The neutral Ge vacancy in Sc<sub>3</sub>Ir<sub>3</sub>Ge<sub>2</sub>Si (P31m) (simulation box of 27 atoms) was studied in rev-vdW-DF2, where its density of states within about 0.4 eV of the Fermi level equals 0.482 states/eV per atom.

Within MACE-MPA-0 (machine-learned potential), Sb substituting for Te in GaAlTeS (P3m1) (1 in 9) (remark: doubtful: it includes the strain energy of another functional's geometry) is found to have a substitution energy of 0.9 eV.

a (11-20)-oriented Ba<sub>2</sub>Pt<sub>2</sub>Al surface (R-3m) (slab thickness = 8.7 Å) was studied in hybrid DFT (HSE06), where its work function equals 2.4 eV.

RbLaTl2Br6 (R3) was studied in SevenNet-l3i5 (machine-learned potential), where its shear modulus (Hill average) equals 3.18 GPa, its Young's modulus (Hill average) equals 8.84 GPa, its elastic constant C11 equals 18.20 GPa, its elastic constant C12 equals 12.88 GPa, its elastic constant C13 equals 11.17 GPa and its elastic constant C33 equals 14.83 GPa.

Mn5Te4 (I4/m) was studied in MACE-MPA-0 (machine-learned potential), where its volume equals 20 Å³ per atom.

a (110)-oriented MgScZnIn surface (F-43m) (slab thickness = 7.2 Å) was studied in hybrid DFT (HSE06), where its calculated band gap equals 0.0 eV.

Within DFT (LDA), ordered BeSn<sub>0.5</sub>Si<sub>0.5</sub>As<sub>2</sub> (I-4) is found to have a calculated band gap of 0.6 eV.

Within DFT (LDA), the (010) surface of Mg5CdS6 (C2/m) (11.1 Å film) is found to have an ionization potential of 5.2 eV.

A neutral B interstitial in SrPd<sub>4</sub>Si<sub>2</sub> (P4<sub>2</sub>/mnm) (simulation box of 28 atoms) was studied in DFT (PBEsol), where its density of states within about 0.4 eV of the Fermi level equals 0.447 states/eV per atom.

A Zn dopant on a Sb site in La<sub>2</sub>CuSbS<sub>5</sub> (Ima2) (1/4 substitution) was studied in DFT (r2SCAN), where its lattice constant a equals 13.25 Å, its lattice constant b equals 7.633 Å, its lattice constant c equals 7.731 Å, its mean distance from the doped site to its 4 nearest neighbours equals 2.475 Å and its change in volume per atom equals 0.289 %.

Within r2SCAN+rVV10, Ti<sub>6</sub>Zn<sub>5</sub>CoN<sub>2</sub> (Cm) (small pair separation) is found to have a density of states within about 0.4 eV of the Fermi level of 0.676 states/eV per atom and an interaction energy of the pair (negative for attraction) of -0.256 eV.

Y3RhGe3 (P-1) was studied in DFT (PBEsol), where its density of states within about 0.4 eV of the Fermi level equals 0.564 states/eV per atom.

A neutral Pd-on-Cu antisite in Zr2Pd2Cu2GaAl (P-4m2) (32-atom cell) was studied in hybrid DFT (HSE06), where its density of states within about 0.4 eV of the Fermi level equals 0.330 states/eV per atom.

The (001) surface of SiSn (P4322) (5.9 Å film, hydrogen-capped) was studied in hybrid DFT (HSE06), where its ionization potential equals 5.6 eV.

Within MACE-MPA-0 (machine-learned potential), a (110)-oriented Mg<sub>4</sub>In<sub>2</sub>N surface (I4<sub>1</sub>/amd) (slab thickness = 7.7 Å) is found to have a surface energy of 0.8 J/m².

Within DFT (LDA), the (100) surface of SrMgHfPt2 (I-4m2) (4.3 Å film) (remark: doubtful) is found to have a density of states within about 0.2 eV of the Fermi level of 0.870 states/eV per atom.

Within OFR2, neutral interstitial Ga in Mg<sub>2</sub>HfGa<sub>5</sub> (P-1) (32-atom supercell, referenced to the pure elements) (remark: doubtful: it includes the strain energy of another functional's geometry) is found to have a defect formation energy of 1.1 eV.

a (10-11)-oriented mu-phase Ta<sub>6</sub>Ni<sub>7</sub> surface (slab thickness = 4.1 Å) was studied in HISS (remark: doubtful: it includes the strain energy of another functional's geometry), where its surface energy equals 3.0 J/m².

Within PBEsol+DMFT, Fe<sub>3</sub>Al<sub>4</sub> (I4/mmm) is found to have a largest lasting moment of a d shell in the paramagnet of 1.109 μB and a largest instantaneous moment of a d shell of 1.979 μB.

MgCuPI (Pmm2) was studied in r2SCAN+D3(BJ), where its density of states within about 0.4 eV of the Fermi level equals 0.459 states/eV per atom.

Within DFT (PBEsol), a (101)-oriented rutile molybdenum dioxide surface (P4<sub>2</sub>/mnm) (slab thickness = 7.8 Å) is found to have a density of states within about 0.2 eV of the Fermi level of 0.451 states/eV per atom.

Ta<sub>2</sub>Ti (P6<sub>3</sub>/mmc) was studied in DFT (PBEsol), where its volume equals 17 Å³ per atom.

A neutral Ca-on-Mg antisite (next to 2 Ca and 10 Mg) in CaMg14Zr (P-6m2) (32-atom cell, from the pure elements) was studied in DFT (PBEsol), where its defect formation energy equals 0.4 eV.

CoAgCu (C2/m) was studied in DFT (r2SCAN), where its volume equals 13 Å³ per atom.